compound & case & functional & remark & result \\
\hline
the gas-phase reaction Al(dmap)I2 → Al(CH3)I2 + CH3N(CH3)CH2CHO & dmap: 1-dimethylamino-2-propoxide & ωB97M-V//PBE0-D3(BJ) & not checked against measurements & enthalpy of reaction at 298 K 297.1 kJ/mol \\
reaction Ru(EtCp)(dmpd)* + O* → Ru(cyclo[C(CHCH3)CHCHCHCH])(dmpd)* + OH* on Ru(0001) & dmpd: 2,4-dimethylpentadienyl & r²SCAN+rVV10//rev-vdW-DF2 & the same calculation in rev-vdW-DF2 missed its lab check; an adsorbed state has a lower form, perhaps behind a barrier; no saddle, and the path may rise further & barrier along the proposed path, relative to the separately adsorbed reactants 1.56 eV \\